Simulation summary

We ran ωB97X-D3(BJ) on gaseous SbCl3(NMe3) (name: trichloro(trimethylamine)antimony) and found that its vibrational zero-point energy is 3.461 eV. We ran DD-PBE0 on O at an interstitial site in amorphous In-Ga-Zn oxide (In:Ga:Zn = 2:1:2 at. ratio) (at a site where it rests at charge 0 as a peroxide ion, with O bonded to Zn at 2.10 Å, In at 2.20 Å, In at 2.23 Å, and O bonded to In at 2.30 Å, In at 2.41 Å, In at 2.44 Å) (remark: a learned potential made the glass; not checked against measurements, and a related check on crystals missed; one site in one model) and found that its transition level (0/-2) below Ec is 1.28 eV and its transition level (0/-2) above Ev is 1.96 eV. We ran HSE06-D3(BJ)//r2SCAN+rVV10 on the etch step (*O)SiF3 + HF(g) → *OH + SiF4(g) (HF breaking the last Si-O back bond; once the site has reacted with 2 HF) on amorphous SiO2 surface bearing 1.4 free OH groups per square nanometer (four-coordinate Si site, Si-F = 1.56/1.57/1.58 Å and Si-O = 1.59 Å in the initial state, 1.59 Å bond dissociates, 1.45 nm² periodic cell) (remark: one patch of a glass that a learned potential made; one site of one small amorphous model; the surface is metastable, as it has a lower form) and found that its lowest unoccupied energy level of the slab relative to vacuum after the reaction step and removal of any gaseous product is -1.63 eV. We ran r2SCAN+rVV10 on antipolar orthorhombic (Pbca) HfO2 with Y on 6.25% of the cation sites and compensating vacancies on 1.56% of the O sites (clamped to the polar phase's (111) plane at -2% biaxial strain, in its own lowest orientation, one quasi-random Hf30Y2O63 cell) (remark: not checked against measurements) and found that its smallest of the three pseudocubic lattice parameters is 4.995 angstrom, its intermediate axis length of the pseudocubic unit cell is 5.036 angstrom and its longest pseudocubic lattice constant is 5.186 angstrom. When an O atom (bonded to 3 In and 1 Ga; 2.70 Å from the defect) at an O vacancy with one H 3.5 Å away (charge -1; as H on metal; the missing O was bonded to 1 Ga and 3 Zn; the metals nearest to the vacant site are Zn at 1.5 Å, Ga at 1.7 Å, Zn at 2.0 Å, In at 3.3 Å and Ga at 3.5 Å) in amorphous In-Ga-Zn oxide (In:Ga:Zn = 3:2:1) is calculated with r²SCAN (remark: such values missed their lab check; a learned potential made the glass; metals trap two of the electrons, and in HSE06 such forms are almost never as stable as charge +1), the electric quadrupole coupling constant C_Q of the O-17 nucleus is 2.94 MHz and the asymmetry parameter of the nuclear quadrupole interaction is 0.17. When [Ge(C3H2O4)2(OH)(H2O)]- in aqueous media (octahedral, singlet, ligand bound by 4 carboxyl O; ligand, in any protonation state: malonate) is calculated with ωB97M-V/SMD//B3LYP-D4 with no outer waters, the Ge charge in Knizia's intrinsic atomic orbital scheme is 1.70 e, the mean intrinsic atomic orbital charge per malonate ligand is -1.22 e, the intrinsic atomic orbital (IAO) charge of the hydroxo ligand is -0.49 e, the q_IAO(H2O ligand) is 0.24 e and the maximum hydrogen IAO charge is 0.450 e. We ran r²SCAN on an O vacancy near the interface of amorphous La2O3 on amorphous SiO2 (0.3 Å into the amorphous SiO2 from interface 1, total charge 0, reaction: the O vacancy + H2 → 2 H on its cations) (remark: one path at one site in one model; the H2 is bound to the site; the start is hardly a minimum; not checked against measurements) and found that its initial-state energy on the reaction path, measured from the bare neutral site and isolated H2 is 0.39 eV. We ran ωB97M-V//r2SCAN+rVV10 on the reaction SiCl2(g) + H* → SiHCl2* (insertion in a surface bond) at a surface Si atom on H-covered 3C-SiC(001)(2×1) (lateral cell area of 1.52 nm²) (remark: not checked against measurements) and found that its adsorption energy before reaction (negative if bound) is -0.43 eV and its reaction energy relative to the separated reactants is -1.53 eV. We ran PBEsol on HSE06 geometries on Mn on Ga's site next to interstitial N in wurtzite GaN (space group P63mc) (charge -1, spin 2, about Cs symmetry, nucleus: Mn with 5 N at 1.92 to 2.12 Å, part of the defect and with the most spin) (remark: transition-metal guests' couplings missed their lab check; the orbital term is left out, and may be large) and found that its ⁵⁵Mn isotropic hyperfine coupling constant is -86.4 MHz and its A_aniso(⁵⁵Mn) (A∥ = A_iso + 2A_aniso) is 23.7 MHz. When a Pca2_1 Hf0.5Zr0.5O2 (111) slab in vacuum (6 cation layers) (P ∥ c, Hf/Zr layer-ordered, 1×2 supercell, passivated by 2 OH⁻ on the +P face and 2 H⁺ on the −P face, 2 Y_Hf + 1 V_O per 91 Å², dopants in the central layers) is calculated with PBEsol on r2SCAN+rVV10 geometries (remark: not checked against measurements; sensitive to the arrangement of H; its sign can depend on which middle layer the dopants took), the vacuum-level step change ΔΔE_vac (doped minus undoped, positive minus negative side of the polarisation) is 0.07 eV. We ran ωB97M-V//r2SCAN+rVV10 on the ligand transfer F* + HBr → Br* + HF, which hands Br to a top Hf atom (originally bonded to 5 F and 3 O) on fluorinated (-111)-oriented slab of monoclinic HfO2 with 18.3 × 10¹⁴ fluorine atoms per cm² (A = 1.31 nm² per surface cell) (remark: not checked against measurements; a surface atom is also pulled from its site; other bonds change too; the starting site has a lower form; the surface is metastable, as it has a lower form) and found that its energy of the adsorbed products relative to the separated reactants, before desorption is 0.22 eV. We ran HSE on a S vacancy (VS) in zinc-blende ZnS (space group F-43m) (N↑ − N↓ equivalent to 1 μB at q = -1 and 0 μB at q = -2) and found that its double acceptor level (-1/-2) above Ev is 3.14 eV and its double acceptor level (-1/-2) below Ec is 0.24 eV. We ran r²SCAN on a Zn atom (bonded to 4 O; 3.24 Å from the defect) at an O vacancy (charge +2; the missing O was bonded to 1 Ga and 2 Zn; nearest metals Zn at 1.7 Å, Ga at 2.6 Å, Zn at 3.1 Å, Zn at 3.2 Å and Ga at 3.3 Å) in non-crystalline Ga-Zn oxide of metal composition Ga:Zn = 1:2 (remark: not checked against measurements; a learned potential made the glass; without the cell's charged background, about 0.2 eV higher per unit of positive charge; with the core hole its sign may differ) and found that its initial-state Zn 1s core-level binding energy shift relative to the Zn average in the defect-free film is -0.64 eV and its defect-induced initial-state shift in the Zn 1s binding energy of the same atom is -0.23 eV. When the pre-reaction complex of the gas-phase ligand exchange HfH3Cl + BH3 → HfH4 + BH2Cl (spin singlet) is calculated with ωB97X-D3(BJ), the H-B MBO (additional reactant–reactant bond) is 0.67 and the sum of Hirshfeld charges on the atoms of the first reactant is 0.13 e. We ran r²SCAN on an O atom (bonded to 1 In and 3 Ga; 3.38 Å from the defect) at an O vacancy holding two H (charge 0; as two H on metals; the missing O was bonded to 3 In and 1 Ga; nearest metals In at 1.9 Å, In at 2.1 Å, Ga at 2.4 Å, In at 2.5 Å and In at 3.9 Å) in non-crystalline In-Ga oxide of metal composition In:Ga = 1:1 (remark: not checked against measurements; a learned potential made the glass; with the core hole its sign may differ) and found that its initial-state O 1s core-level binding energy shift relative to the O average in the defect-free film is -0.17 eV and its defect-induced initial-state shift in the O 1s binding energy of the same atom is 0.08 eV. We ran r2SCAN+rVV10 on rev-vdW-DF2 geometries on an ordered monolayer of the alkyne C10H18 (C-H* + R-C≡CH → C-CH=CHR*, R = octyl) on diamond(111), with one H on each top C atom (3.65 molecules per nm², 1 per cell) (remark: not checked against measurements) and found that its grafting energy per molecule from the vapour onto the ungrafted surface (favourable when negative) is -1.89 eV.